Calculated properties

Formula, Case, Method, Result
gaseous ScI2(OH), name: hydroxodiiodoscandium, ωB97X-D3(BJ), distance from central Sc to ligand I 2.636 Å; Sc–O distance 1.821 Å; I-Sc-I bond angle 122 °; I–Sc–O interatomic angle 119 °
gaseous ScI2⁻, "singlet, anion of: scandium diiodide", ωB97X-D3(BJ), distance from central Sc to ligand I 2.715 Å; I-Sc-I bond angle 180 °